DFT results

Calculations on the nickel cobalt oxide NiCo₃O₈ [C2/m, No. 12] with r2SCAN+U yield an electron density of states mass of 1.6 m_e, an effective density of conduction states at 300 K of 5.1e+19 per cm³, a distance to the next conduction band of its spin of 0.07 eV, a hole mass of 6.3 m_e, a hole density of states mass of 17 m_e and an effective density of valence states at 300 K of 1.7e+21 per cm³.

Calculations on CsMgCl₃·6H₂O [C2/c, No. 15] with r²SCAN yield an electron density of states mass of 0.48 m_e, an effective density of conduction states at 300 K of 8.3e+18 per cm³, a distance to the next conduction band of 0.79 eV, a hole mass of 2.6 m_e, a hole density of states mass of 10 m_e and an effective density of valence states at 300 K of 8.3e+20 per cm³.

Calculations on Te (tellurium) [P6₃mc, No. 186] with r2SCAN+rVV10 yield an electron density of states mass of 0.16 m_e, an effective density of conduction states at 300 K of 1.6e+18 per cm³, a distance to the next conduction band of 0.33 eV, a hole mass of 0.32 m_e, a hole density of states mass of 0.41 m_e and an effective density of valence states at 300 K of 6.5e+18 per cm³. Measurements on Te (P3121) find a hole mass of 0.19 m_e (density-of-states).

With r²SCAN, we obtain for Ce2CdZnAs2O2 [P-4m2] an electron density of states mass of 0.40 m_e, an effective density of conduction states at 300 K of 6.3e+18 per cm³, a distance to the next conduction band of its spin of 0.19 eV, a distance to the conduction bottom of the other spin of 0.26 eV, a hole mass of 20 m_e and a hole density of states mass of 12 m_e.

With r2SCAN+rVV10, we obtain for C12H6O2Br4 [C2] an electron density of states mass of 5.2 m_e, an effective density of conduction states at 300 K of 3e+20 per cm³, a distance to the next conduction band of 0.00 eV, a hole mass of 1.9 m_e, a hole density of states mass of 2.6 m_e and an effective density of valence states at 300 K of 1e+20 per cm³.

With r2SCAN+rVV10, we obtain for the cesium thallium calcium chloride Cs₃Tl₃CaCl₈ [R3̄m, No. 166] an electron density of states mass of 0.72 m_e, an effective density of conduction states at 300 K of 1.5e+19 per cm³, a distance to the next conduction band of 0.30 eV, a hole mass of 2.0 m_e, a hole density of states mass of 3.8 m_e and an effective density of valence states at 300 K of 1.8e+20 per cm³.

With r²SCAN, we obtain for KTl3(SeO3)2 [C2/m] an electron density of states mass of 2.0 m_e, an effective density of conduction states at 300 K of 7.2e+19 per cm³, a distance to the next conduction band of 0.18 eV, a hole mass of 1.5 m_e, a hole density of states mass of 2.1 m_e and an effective density of valence states at 300 K of 7.8e+19 per cm³.

Calculations on half-Heusler TiNiGe [F-43m] with r²SCAN yield an electron density of states mass of 2.4 m_e, an effective density of conduction states at 300 K of 9.6e+19 per cm³, a distance to the next conduction band of 0.72 eV, a hole mass of 1.2 m_e, a hole density of states mass of 4.6 m_e and an effective density of valence states at 300 K of 2.5e+20 per cm³.

Calculations on the gadolinium zinc arsenide GdZn₃As₃ [P6₃/mmc, No. 194] with r²SCAN yield an electron density of states mass of 1.4 m_e, an effective density of conduction states at 300 K of 4e+19 per cm³, a distance to the next conduction band of its spin of 0.00 eV, a hole mass of 0.45 m_e, a hole density of states mass of 0.71 m_e and an effective density of valence states at 300 K of 1.5e+19 per cm³.

With r2SCAN+rVV10, we obtain for RbAgZrSe₂S [P2₁/m, No. 11] an electron density of states mass of 1.1 m_e, an effective density of conduction states at 300 K of 2.7e+19 per cm³, a distance to the next conduction band of 0.18 eV, a hole mass of 0.78 m_e, a hole density of states mass of 1.4 m_e and an effective density of valence states at 300 K of 4.1e+19 per cm³.

Calculations on C₄H₄CdN₆S₄ [C2/c, No. 15] with r2SCAN+rVV10 yield an electron density of states mass of 3.3 m_e, an effective density of conduction states at 300 K of 1.5e+20 per cm³, a distance to the next conduction band of 0.13 eV, a hole mass of 5.1 m_e, a hole density of states mass of 5.9 m_e and an effective density of valence states at 300 K of 3.6e+20 per cm³.

Calculations on C₅H₉N₂O₄P [P2₁, No. 4] with r2SCAN+rVV10 yield an electron density of states mass of 14 m_e, an effective density of conduction states at 300 K of 1.4e+21 per cm³, a distance to the next conduction band of 0.00 eV, a hole mass of 6.9 m_e, a hole density of states mass of 15 m_e and an effective density of valence states at 300 K of 1.4e+21 per cm³.

With r²SCAN, we obtain for Th(AsO4)Br [C2/m] an electron density of states mass of 3.7 m_e, an effective density of conduction states at 300 K of 1.8e+20 per cm³, a distance to the next conduction band of 0.47 eV, a hole mass of 1.1 m_e, a hole density of states mass of 8.0 m_e and an effective density of valence states at 300 K of 5.7e+20 per cm³.

Calculations on the barium copper fluoride Ba₂CuF₇ [C2/c, No. 15] with r²SCAN yield an electron density of states mass of 32 m_e, an effective density of conduction states at 300 K of 4.6e+21 per cm³, a distance to the next conduction band of 0.00 eV, a hole mass of 23 m_e, a hole density of states mass of 18 m_e and an effective density of valence states at 300 K of 1.9e+21 per cm³.

With r2SCAN+U, we obtain for FeTaO4 [Cmmm] an electron density of states mass of 7.6 m_e, an effective density of conduction states at 300 K of 5.2e+20 per cm³, a distance to the next conduction band of its spin of 0.17 eV, a hole mass of 3.0 m_e, a hole density of states mass of 5.2 m_e and an effective density of valence states at 300 K of 3e+20 per cm³.

Calculations on the rubidium thallium thorium bromide RbTlThBr₆ [P3̄1c, No. 163] with r2SCAN+rVV10 yield an electron density of states mass of 6.6 m_e, an effective density of conduction states at 300 K of 4.3e+20 per cm³, a distance to the next conduction band of 0.00 eV, a hole mass of 0.98 m_e, a hole density of states mass of 0.92 m_e and an effective density of valence states at 300 K of 2.2e+19 per cm³.

Calculations on SiCl₂ (silicon(II) chloride) [Pnma, No. 62] with r2SCAN+rVV10 yield an electron density of states mass of 1.1 m_e, an effective density of conduction states at 300 K of 2.9e+19 per cm³, a distance to the next conduction band of 0.00 eV, a hole mass of 0.66 m_e, a hole density of states mass of 2.9 m_e and an effective density of valence states at 300 K of 1.3e+20 per cm³.

Calculations on SrCrO(AsO4) [C2/c] with r2SCAN+U yield an electron density of states mass of 2.0 m_e, an effective density of conduction states at 300 K of 7.3e+19 per cm³, a distance to the next conduction band of its spin of 0.17 eV, a hole mass of 3.4 m_e, a hole density of states mass of 9.4 m_e and an effective density of valence states at 300 K of 7.2e+20 per cm³.

With r2SCAN+rVV10, we obtain for the rubidium tantalum thallium arsenide Rb₅TaTl₂As₄ [Pnma, No. 62] an electron density of states mass of 5.3 m_e, an effective density of conduction states at 300 K of 3.1e+20 per cm³, a distance to the next conduction band of 0.00 eV, a hole mass of 3.0 m_e, a hole density of states mass of 4.8 m_e and an effective density of valence states at 300 K of 2.6e+20 per cm³.

Calculations on the lanthanum molybdenum oxide La₃MoO₇ [Pmn2₁, No. 31] with r2SCAN+U yield an electron density of states mass of 5.1 m_e, an effective density of conduction states at 300 K of 2.9e+20 per cm³, a distance to the next conduction band of its spin of 0.00 eV, a distance to the conduction bottom of the other spin of 0.43 eV, a hole mass of 4.7 m_e and a hole density of states mass of 2.5 m_e.

With r2SCAN+U, we obtain for the francium europium molybdenum oxide FrEuMo₂O₈ [P3̄m1, No. 164] an electron density of states mass of 6.1 m_e, an effective density of conduction states at 300 K of 3.8e+20 per cm³, a distance to the next conduction band of its spin of 3.32 eV, a distance to the conduction bottom of the other spin of 3.44 eV, a hole mass of 23 m_e and a hole density of states mass of 12 m_e.

Calculations on the potassium barium rhodium hydride KBaRhH₆ [F4̄3m, No. 216] with r²SCAN yield an electron density of states mass of 1.6 m_e, an effective density of conduction states at 300 K of 5.1e+19 per cm³, a distance to the next conduction band of 2.07 eV, a hole mass of 29 m_e, a hole density of states mass of 37 m_e and an effective density of valence states at 300 K of 5.7e+21 per cm³.

Calculations on the silver lead titanium fluoride Ag₂PbTiF₈ [P2/m, No. 10] with r²SCAN yield an electron density of states mass of 6.0 m_e, an effective density of conduction states at 300 K of 3.7e+20 per cm³, a distance to the next conduction band of 0.12 eV, a hole mass of 9.1 m_e, a hole density of states mass of 13 m_e and an effective density of valence states at 300 K of 1.2e+21 per cm³.

Calculations on C₃₀H₂₂Cl₆N₆Pd [P1̄, No. 2] with r2SCAN+rVV10 yield an electron density of states mass of 6.9 m_e, an effective density of conduction states at 300 K of 4.6e+20 per cm³, a distance to the next conduction band of 0.01 eV, a hole mass of 8.9 m_e, a hole density of states mass of 5.6 m_e and an effective density of valence states at 300 K of 3.3e+20 per cm³.